Crystal & Symmetry & Method & Remark & Formation enthalpy [eV atom⁻¹] \\
\hline
CaYPt2Ga & Imm2 & r2SCAN-L & doubtful: it includes the strain energy of another functional's geometry & -1.04 \\
orthorhombic CaCdCu4O6 & #25 & rMS-RPBEl & doubtful: it includes the strain energy of another functional's geometry & -0.86 \\